With HLE17, we obtain for a neutral titanium vacancy in CSbTi2 [R-3m] (cell size N_atoms = 28) a density of states within about 0.4 eV of the Fermi energy of 0.757 states/eV per atom.

Calculations on a neutral gold vacancy (site 5 of 5) in Au12InMg3 [P4/mmm] (cell size N_atoms = 32) with r2SCAN+rVV10 yield a density of states within about 0.4 eV of the Fermi energy of 0.301 states/eV per atom.

Calculations on aluminum-site mercury in Al2AuZr [P4/mmm] (1 out of 16) with HSE03 yield a density of states within about 0.4 eV of the Fermi energy of 0.361 states/eV per atom.

Calculations on germanium-site silicon in Cu4Ge2Mn3 [P-62m] (1 out of 6) with BEEF-vdW yield a density of states within about 0.4 eV of the Fermi energy of 0.568 states/eV per atom, a DOS spin polarization near E_F of -31.11 %, a total spin moment per cell of 27.12 μB and a largest on-site spin moment of 3.032 μB.

Calculations on NiPd2Te6 [P-31m] with rev-vdW-DF2 yield a density of states within about 0.4 eV of the Fermi energy of 0.499 states/eV per atom.

Calculations on AgNi2Sn4 [C2/m] with HSE06 hybrid DFT yield a density of states within about 0.4 eV of the Fermi energy of 0.289 states/eV per atom.

With r2SCAN meta-GGA, we obtain for silicon-site indium in LaPdSiZn2 [Imm2] (doped with 20% indium) a density of states within about 0.4 eV of the Fermi energy of 0.480 states/eV per atom.

With r2SCAN meta-GGA, we obtain for a neutral V vacancy in V2CS [R-3m] (28-atom cell) a density of states within about 0.4 eV of the Fermi energy of 0.572 states/eV per atom.

Calculations on Pd5Se2Sn [I4/mmm] with MS-PBEl yield a density of states within about 0.4 eV of the Fermi energy of 0.442 states/eV per atom.

With GAM, we obtain for nitrogen-site selenium (site 3 of 5) in C2Hf3N5Nb4 [P1] (1 out of 10) (remark: doubtful: the cells may differ in a second way, such as a distortion that only some of them made, so their differences needn't come from the stated change) a density of states within about 0.4 eV of the Fermi energy of 0.324 states/eV per atom.

With HSE06 hybrid DFT, we obtain for palladium-site silver (site 2 of 2) in Ge2NaPd3 [Imma] (1 out of 18) a density of states within about 0.4 eV of the Fermi energy of 0.162 states/eV per atom.

With OFR2, we obtain for a neutral tin vacancy (site 1 of 3) in CGe4Sn3 [P3m1] (cell size N_atoms = 32) a density of states within about 0.4 eV of the Fermi energy of 0.217 states/eV per atom.

With OFR2, we obtain for a neutral tantalum vacancy (site 2 of 2) in Hf3S3Se7Ta2 [P3m1] (cell size N_atoms = 45) a density of states within about 0.4 eV of the Fermi energy of 0.251 states/eV per atom.

Calculations on neutral interstitial zirconium in SnTe8Zr3 [P63mc] (cell size N_atoms = 24) with HSEsol yield a density of states within about 0.4 eV of the Fermi energy of 0.274 states/eV per atom.

Calculations on Zr6SiSb2 [P31m] with r2SCAN meta-GGA yield a density of states within about 0.4 eV of the Fermi energy of 0.554 states/eV per atom.

Calculations on yttrium-site hafnium in Ge2PdY [P21/m] (1 out of 8) with N12 yield a density of states within about 0.4 eV of the Fermi energy of 0.375 states/eV per atom.

With DFT (PBEsol), we obtain for Ta5Pt3 [Cmmm] a density of states within about 0.4 eV of the Fermi energy of 0.760 states/eV per atom.

With r2SCAN meta-GGA, we obtain for a neutral scandium vacancy (site 1 of 2) in AuGaSc [P-6m2] (cell size N_atoms = 36) (remark: doubtful) a density of states within about 0.4 eV of the Fermi energy of 0.424 states/eV per atom.

With r2SCAN+D3(BJ), we obtain for a neutral In vacancy (6-fold site) in Au3In4 [C2/m] (28-atom cell) a density of states within about 0.4 eV of the Fermi energy of 0.381 states/eV per atom.

Calculations on germanium-site magnesium in GeNi2 [P63/mmc] (1 out of 12) with r2SCAN+rVV10 yield a density of states within about 0.4 eV of the Fermi energy of 0.555 states/eV per atom.

With HSE12s, we obtain for a neutral Ir interstitial in La2Ir4AsP3 [P-4m2] (30-atom cell) a density of states within about 0.4 eV of the Fermi energy of 0.297 states/eV per atom.

Calculations on a neutral Zn vacancy (site 3 of 3) in Hf6CuZn5 [C2/m] (24-atom cell) with r2SCAN+SOC yield a density of states within about 0.4 eV of the Fermi energy of 0.776 states/eV per atom.

With r2SCAN meta-GGA, we obtain for antimony-site lead in a sheet of GeSbTe3 (1 out of 8) a density of states within about 0.4 eV of the Fermi energy of 0.499 states/eV per atom.

With r2SCAN meta-GGA, we obtain for GePd4Pt2Si2 [P1] a density of states within about 0.4 eV of the Fermi energy of 0.208 states/eV per atom.